* luzonite Ga3AlAs4 (space group P-43m), interstitial Ru, an ordered alloy, with the pure elements as reservoirs: rev-vdW-DF2 with HSE06 band edges (remark: a lower state may be missing; not checked against measurements) formation energy with Fermi level in mid gap 2.99 eV, most stable charge with Fermi level in mid gap 0.00 e
* baddeleyite-type hafnia, zirconium–niobium complex (Zr_Hf–Nb_Hf), charge -1, spin 1, about C1 symmetry, nucleus: O with 1 Zr at 1.99 Å, 1 Hf at 2.07 Å and 1 Nb at 2.12 Å, 2.12 Å from the atom with the most spin: HSE isotropic ¹⁷O hyperfine coupling a 3.38 MHz, axial ¹⁷O hyperfine coupling b (A∥ = a + 2b) -1.38 MHz, quadrupole coupling eQVzz/h of ¹⁷O -1.35 MHz, field-gradient asymmetry η 0.46, net spin on the atom (in its Voronoi cell) 0.072 electrons, net s spin on the atom (in its PAW sphere) -0.001 electrons
* calcium- and titanium-codoped wurtzite AlN, with 16.7% and 16.7% of cation sites occupied, respectively, (0001) film with ε_xx = ε_yy = -1% in the film plane, one Al32Ca8Ti8N48 SQS supercell, all dipoles reversed together via the layered hexagonal structure: HSE06 on r2SCAN+rVV10 geometries calculated band gap (at the transition state) 1.6 eV
* GaN(10-10), with one NH2 on each top Ga and one H on each top N, surface Ga atom (bonded to 3 N, and to N of the adsorbate; 1.8 Å below the adsorbate-free surface's top heavy atom) beside the adsorbed product of the step NH2* + N2H4 → NHNH2* + NH3, coverage 1.01 per nm²: r2SCAN+rVV10 (remark: the product may have lower forms) bond length Ga-N 1.95 Å, bond length Ga-N (to the adsorbate) 1.89 Å